{"compound": "hydroxylated α-cristobalite SiO2(101) (single silanols, 4.9 OH/nm²)", "system": "band of the rock of CH3 bonded to Si (the highest in wavenumber of 3 such; 3 modes per cell) at the reacting site before the step O-SiMe3* + ZrCl4 → O-ZrCl3* + SiMe3Cl (earlier: SiMe3(NMe2) binds at O-H and loses NMe2 as HNMe2), 1.6 nm² cell", "method": "PBEsol", "remark": "not checked against measurements", "infrared intensity (per cell, field normal to the surface) [km/mol]": 40}